DFT results

| Compound | Symmetry | System | observed | Functional | Remark | Magnetization M [Bohr magnetons per atom] |
|---|---|---|---|---|---|---|
| CdMnTi2O6 | R3 | +1.5% biaxial strain in the (0001) plane | - | GGA-PBE | - | 0.5 |
| CrWN2 | P-6m2 | -1.5% biaxial strain in the (0001) plane, other dimensions held | - | LDA | - | 0.0 |
| La2CuVO6 | No. 123 | - | - | GGA-PBEsol | - | 0.1 |
| Li3Ti4Cr2O13 | No. 12 | - | - | r²SCAN | - | 0.2 |
| MnCo6Ni5 | No. 156 | - | - | r²SCAN | - | 1.5 |
| lithium nitridoferrate(III) | No. 72 | at 4 GPa | - | GGA-PBE | - | 0.1 |
| alpha-TeVO4 | P21/c | - | - | GGA-PBE | - | 0.2 |
| K3Mn2SbO6 | C2/m | - | - | r²SCAN | - | 0.0 |
| B2 TiCo | Pm-3m | - | - | LAK | - | 0.4 |
| V2S3O10 | No. 15 | - | - | PBE+U | - | 0.3 |
| BaCoF4 | No. 36 | +0.5% biaxial strain in the (001) plane | - | r²SCAN | - | 0.5 |
| Co2AgCu2 | R-3m | - | - | GGA-PBEsol | - | 0.6 |
| YHo3N4 | Pm-3m | - | - | GGA-PBEsol | - | 1.5 |
| Mn2IrCo | No. 12 | at 7.5 GPa | - | WC | not the ground state | 0.0 |
| Mn6AlBSb | No. 174 | spins ferromagnetic | - | LDA | - | 1.0 |
| VWSe4 | - | 2D form, +1% biaxial strain in its plane | - | LDA | doubtful: the smearing may have much effect on the result | 0.0 |
| V2Pd2AgSb4 | No. 139 | - | - | GGA-PBE | - | 0.0 |
| Hf2NbTiO8 | No. 111 | - | - | r2SCAN+rVV10 | - | 0.1 |
| Li2Cu2TeO6 | No. 12 | - | - | PBE0 | - | 0.0 |
| Co2SiO4 | Fd-3m | +3% biaxial strain in the (001) plane | - | GGA-PBE | - | 0.9 |
| Na2NiCoAs2 | No. 115 | -2.25% biaxial strain in the (110) plane | - | GGA-PBE | - | 0.3 |
| tetrairon mononitride | No. 221 | - | saturation moment per atom = 1.77 μB | GGA-PBEsol | - | 1.6 |
| NiBrI | No. 160 | -1% biaxial strain in the (0001) plane | - | rev-vdW-DF2 | - | 0.0 |
| RuFe2Ni | P4/mmm | - | - | r²SCAN | - | 1.9 |